Calculated properties

r2SCAN run on Fe-Pt-Al compound Fe2Pt8Al (C2/m) finished: DOS at the Fermi level (SOC included) = 0.67 per eV per atom, binding energy per atom relative to free atoms (SOC included) = 5.28 eV per atom
r2SCAN run on calcium metaphosphate (Cc) finished: stiffness coefficient c11 = 92.2 GPa, stiffness coefficient c12 = 48.2 GPa, stiffness coefficient c13 = 51.7 GPa, stiffness coefficient c22 = 90.0 GPa, stiffness coefficient c23 = 39.3 GPa, stiffness coefficient c33 = 107 GPa